Computed values

AgNa₂BiBr₆ in No. 146 by DFT (PBEsol) => heat of formation -1.1 eV per atom